{"formula": "V2Pt2SSe7", "sg": "Pm", "case": "substitutional iodine on the selenium site (site 2 of 7), 1 of 14 replaced", "xc": "r²SCAN", "remark": "doubtful: the average over energy may be far from the value at the Fermi level itself, and can even change the other way", "density of states within about 0.4 eV of the Fermi energy [states/eV per atom]": 0.228}
{"formula": "TaW3Mo2N6", "sg": "P3m1", "case": "neutral N vacancy (site 3 of 6), 48-atom cell", "xc": "HSE", "density of states within about 0.4 eV of the Fermi energy [states/eV per atom]": 0.501}
{"formula": "GeSi13C2", "sg": "Cm", "case": "neutral C-on-Si antisite (site 6 of 10), 32-atom cell", "xc": "rSCAN", "density of states within about 0.4 eV of the Fermi energy [states/eV per atom]": 0.085}
{"formula": "Be12Pd", "sg": "I4/mmm", "xc": "vdW-DF-cx", "density of states within about 0.4 eV of the Fermi energy [states/eV per atom]": 0.162}
{"formula": "LiTcF6", "sg": "Fm-3m", "case": "neutral fluorine-site vacancy, cell size N_atoms = 32", "xc": "OFR2", "remark": "doubtful: the average over energy may be far from the value at the Fermi level itself, and can even change the other way", "density of states within about 0.4 eV of the Fermi energy [states/eV per atom]": 1.021}
{"formula": "HfTiMoCu", "sg": "P4mm", "xc": "GGA-PBEsol", "density of states within about 0.4 eV of the Fermi energy [states/eV per atom]": 0.898}
{"formula": "Ir7Cu", "sg": "Fm-3m", "case": "Au substituting for Cu, 1 in 4", "xc": "r2SCAN+SOC", "density of states within about 0.4 eV of the Fermi energy [states/eV per atom]": 1.120}
{"formula": "MgTiGa2", "sg": "P4/mmm", "case": "neutral Ti vacancy, 32-atom cell", "xc": "GGA-PBEsol", "density of states within about 0.4 eV of the Fermi energy [states/eV per atom]": 0.424}
{"formula": "Cu3Sn", "sg": "P63/mmc", "xc": "HSE12s", "density of states within about 0.4 eV of the Fermi energy [states/eV per atom]": 0.210}
{"formula": "Bi2Sn3As6", "sg": "Cm", "case": "substitutional lead on the tin site (site 3 of 3), 1 of 9 replaced", "xc": "HSE", "density of states within about 0.4 eV of the Fermi energy [states/eV per atom]": 0.208}
{"formula": "Be12Ti", "sg": "C2/m", "case": "neutral beryllium-site vacancy (10-fold site), cell size N_atoms = 26", "xc": "r²SCAN", "density of states within about 0.4 eV of the Fermi energy [states/eV per atom]": 0.207}
{"formula": "HfPdAgIn", "sg": "F-43m", "case": "Zn substituting for In, 1 in 8", "xc": "r2SCAN+SOC", "density of states within about 0.4 eV of the Fermi energy [states/eV per atom]": 0.403}
{"formula": "Rh3NiGa2", "sg": "P4/mmm", "case": "substitutional tin on the gallium site, 1 of 8 replaced", "xc": "LDA", "density of states within about 0.4 eV of the Fermi energy [states/eV per atom]": 0.959, "spin polarization ratio near the Fermi energy [%]": -26.36, "total spin moment ms of the cell [μB]": 3.706, "largest atomic spin magnetic moment [μB]": 0.576}
{"formula": "V4CrFe3", "sg": "P4/mmm", "case": "neutral Fe-on-Cr antisite, 32-atom cell", "xc": "GGA-PBEsol", "density of states within about 0.4 eV of the Fermi energy [states/eV per atom]": 1.164, "spin polarization ratio near the Fermi energy [%]": 35.37, "total spin moment ms of the cell [μB]": 7.311, "largest atomic spin magnetic moment [μB]": 0.974}
{"formula": "In2GeSTe2", "sg": "P3m1", "case": "neutral tellurium antisite on the sulfur site, cell size N_atoms = 24", "xc": "LDA", "density of states within about 0.4 eV of the Fermi energy [states/eV per atom]": 0.372}
{"formula": "Hf2ZnC", "sg": "R-3m", "case": "neutral carbon-site vacancy, cell size N_atoms = 28", "xc": "LDA", "density of states within about 0.4 eV of the Fermi energy [states/eV per atom]": 0.473}
{"formula": "Pd9Ni2Te", "sg": "P4/mmm", "case": "substitutional platinum on the palladium site (site 2 of 4), 1 of 18 replaced", "xc": "r2SCAN+rVV10", "remark": "doubtful: the cells may be in different spin or electronic states, so their differences needn't come from the stated change", "density of states within about 0.4 eV of the Fermi energy [states/eV per atom]": 0.947, "spin polarization ratio near the Fermi energy [%]": -31.45, "total spin moment ms of the cell [μB]": 8.419, "largest atomic spin magnetic moment [μB]": 1.168}
{"formula": "La2PdPtGe2N2", "sg": "P-4m2", "xc": "GGA-PBEsol", "density of states within about 0.4 eV of the Fermi energy [states/eV per atom]": 0.368, "formation energy referenced to the P4/nmm phases of LaPdGeN and LaPtGeN [meV/atom]": -3.937}
{"formula": "Fe2Co3Pt3", "sg": "Pmmm", "xc": "r2SCAN+rVV10", "density of states within about 0.4 eV of the Fermi energy [states/eV per atom]": 0.608, "spin polarization ratio near the Fermi energy [%]": -58.09, "largest atomic spin magnetic moment [μB]": 3.298}
{"formula": "Ir7Ga", "sg": "Fm-3m", "case": "substitutional aluminum on the gallium site, 1 of 4 replaced", "xc": "GGA-PBEsol", "density of states within about 0.4 eV of the Fermi energy [states/eV per atom]": 0.839}
{"formula": "Sc5Si3", "sg": "P63/mcm", "case": "substitutional bismuth on the silicon site, 1 of 12 replaced", "xc": "r²SCAN", "density of states within about 0.4 eV of the Fermi energy [states/eV per atom]": 0.618}
{"formula": "TiWB2", "sg": "Amm2", "xc": "optB88-vdW", "density of states within about 0.4 eV of the Fermi energy [states/eV per atom]": 0.232}
{"formula": "ScZr3Co8", "sg": "R3m", "case": "substitutional lutetium on the scandium site, 1 of 4 replaced", "xc": "r²SCAN", "density of states within about 0.4 eV of the Fermi energy [states/eV per atom]": 1.207}
{"formula": "Co3Cu3S8", "sg": "R-3m", "case": "neutral sulfur-site vacancy (next to 2 Co and 2 Cu), cell size N_atoms = 28", "xc": "GGA-PBEsol", "density of states within about 0.4 eV of the Fermi energy [states/eV per atom]": 0.535}